Simulation summary

When the band of the Si-O stretch of OH bonded to Si (mixed with the Si-O stretch of O bonded to Hf and Si; one mode per cell) at the reacting site before the step (O)2Hf(NEtMe)2* + H2O → (O)2Hf(NEtMe)(OH)* + HNEtMe (earlier: Hf(NEtMe)4 binds at O-H and loses NEtMe as HNEtMe, then the grafted group loses NEtMe as HNEtMe to another O-H) on a-SiO2 terminated by OH at an areal density of 4.1 nm⁻² (A_cell = 1.5 nm²) is calculated with r2SCAN+rVV10 (remark: one small patch, and a learned potential made the glass), the average length of the bonds undergoing the stretching vibration is 1.603 Å, the interatomic force constant along the bond axis, from the Cartesian Hessian is 30.5 eV/Å² and the fraction of the band's vibrational character from the assigned motion is 55 %.